| Compound | Symmetry | System | Method | Remark | Result |
|---|---|---|---|---|---|
| m-HfO2 | - | gold-for-hafnium substitution (AuHf), defect charge -3, off-center Au resembling an interstitial next to a vacancy, scattering by free carriers excluded, 1e20 defects per cm³, mean over crystal directions | HSE06 (partly with r2SCAN force constants) + T-matrix and Boltzmann transport | the same calculation in r2SCAN missed its lab check on dopants that give free carriers; the defect's scattering is probably a little low; the host's anharmonic force constants fit less well than usual | κ_lat at 300 K with the defect modeled as a pure force-constant perturbation 8.30 W/(m K) |
| 4H-SiC | P63mc | Al on C's site, 4H polytype, hexagonal (h) C site, charge +4, 1 unpaired electron, Al relaxed off the site, like an interstitial beside a vacancy, no free-carrier scattering, averaged over directions | HSE06 (partly with r2SCAN force constants) + T-matrix and Boltzmann transport | the same calculation in r2SCAN missed its lab check on dopants that give free carriers; the defect's scattering is probably a little low; leaves out scattering by the defect's spin or reorientation; rough, as it's largely extrapolated to long waves; rough, as its electronic state depends on the k-points | κph (T = 300 K, n_def = 1 × 10²¹ cm⁻³) 40.3 W/(m K) |
| beta-Ga2O3 | - | bismuth-for-gallium substitution (BiGa), Ga(oct) site, charge state 0, [defect] = 1 × 10²⁰ cm⁻³, directional average | HSE06 (partly with r2SCAN force constants) + T-matrix and Boltzmann transport | the same calculation in r2SCAN missed its lab check | phonon thermal conductivity kph at 300 K for a Casimir length of 20 nm 4.69 W/(m K); phonon thermal conductivity kph at 300 K for a Casimir length of 100 nm 6.61 W/(m K); phonon thermal conductivity kph at 300 K for a Casimir length of 1000 nm 8.99 W/(m K) |
| ZnInGaO4 | No. 160 | arsenic-for-gallium substitution (AsGa), ordered approximant, net defect charge +2 e, 1×10²⁶ defects/m³, e-ph scattering omitted | r2SCAN + T-matrix and Boltzmann transport | this method missed its lab check on dopants that give free carriers; the defect's scattering is probably a little low; the real, disordered material conducts heat much less well | lattice contribution to the thermal conductivity in the c direction at 300 K 16.3 W/(m K) |
| β-Si3N4 | No. 176 | phosphorus interstitial defect (P_i), defect charge +2, spin moment 1 μB, scattering by free carriers excluded, direction-averaged | PBEsol (partly with r2SCAN force constants) + T-matrix and Boltzmann transport | the same calculation in r2SCAN missed its lab check on dopants that give free carriers; the defect's scattering is probably a little low; leaves out scattering by the defect's spin or reorientation; this method makes the pure crystal's conductivity far too high | 300 K lattice thermal conductivity at a defect density of 1E17 cm-3 163 W/(m K); κL at 300 K with 1 × 10¹⁸ defects/cm³ 160 W/(m K); phonon thermal conductivity at 300 K and a defect density of 1 × 10¹⁹ cm⁻³ 144 W/(m K); phonon thermal conductivity at 300 K and a defect density of 1 × 10²⁰ cm⁻³ 85.4 W/(m K); κph (T = 300 K, n_def = 1 × 10²¹ cm⁻³) 31.2 W/(m K) |
| diamond cubic Si | - | substitutional rhodium (RhSi), neutral charge state with 1 unpaired electron | PBEsol (partly with r2SCAN force constants) + T-matrix and Boltzmann transport | the same calculation in r2SCAN missed its lab check; leaves out scattering by the defect's spin or reorientation; rough, as it's largely extrapolated to long waves; rough, as its electronic state depends on the k-points | κph (T = 300 K, n_def = 1 × 10²¹ cm⁻³) 13.5 W/(m K) |
| ZnTe | No. 216 | aluminum-for-zinc substitution (AlZn), 1×10²⁰ cm⁻³ of defects in the +1 charge state, neglecting phonon-carrier scattering | r2SCAN + T-matrix and Boltzmann transport | this method missed its lab check on dopants that give free carriers; the defect's scattering is probably a little low | phonon thermal conductivity kph at 300 K for a Casimir length of 20 nm 2.80 W/(m K); phonon thermal conductivity kph at 300 K for a Casimir length of 100 nm 5.92 W/(m K); phonon thermal conductivity kph at 300 K for a Casimir length of 1000 nm 11.6 W/(m K) |
| alpha-Al2O3 | No. 167 | vanadium-for-aluminum substitution, q = +2, defect density 1×10²⁰ cm⁻³, without phonon-carrier scattering, orientational average | r2SCAN + T-matrix and Boltzmann transport | this method missed its lab check on dopants that give free carriers; the defect's scattering is probably a little low | phonon thermal conductivity kph at 300 K for a Casimir length of 20 nm 11.1 W/(m K); phonon thermal conductivity kph at 300 K for a Casimir length of 100 nm 18.0 W/(m K); phonon thermal conductivity kph at 300 K for a Casimir length of 1000 nm 26.8 W/(m K) |
| zincblende BP | No. 216 | nitrogen interstitial defect (N_i), defect charge -1, carrier-phonon scattering not included | HSE06 (partly with r2SCAN force constants) + T-matrix and Boltzmann transport | the same calculation in r2SCAN missed its lab check on dopants that give free carriers; may not be converged in the phonon mesh; from a small supercell, whose images affect the defect strongly; rough, as an atom is too loosely held to be harmonic | 300 K lattice thermal conductivity at a defect density of 1E17 cm-3 535 W/(m K); κL at 300 K with 1 × 10¹⁸ defects/cm³ 526 W/(m K); phonon thermal conductivity at 300 K and a defect density of 1 × 10¹⁹ cm⁻³ 465 W/(m K); phonon thermal conductivity at 300 K and a defect density of 1 × 10²⁰ cm⁻³ 279 W/(m K); κph (T = 300 K, n_def = 1 × 10²¹ cm⁻³) 101 W/(m K) |
| rocksalt MgO | - | hafnium-for-magnesium substitution (HfMg), net charge +1, 1 unpaired e⁻, 1E20 defects/cc, free-carrier scattering omitted | r2SCAN + T-matrix and Boltzmann transport | this method missed its lab check on dopants that give free carriers; leaves out scattering by the defect's spin or reorientation | κL (300 K, defect mass perturbation only) 42.0 W/(m K) |
| zincblende GaSb | No. 216 | copper interstitial defect (Cu_i), 1×10²⁰ cm⁻³ of defects in the +1 charge state, neglecting phonon-carrier scattering | r2SCAN + T-matrix and Boltzmann transport | this method missed its lab check on dopants that give free carriers; the defect's scattering is probably a little low | κ_lat at 300 K with defect-induced IFC changes alone (defect mass set to zero) 27.8 W/(m K) |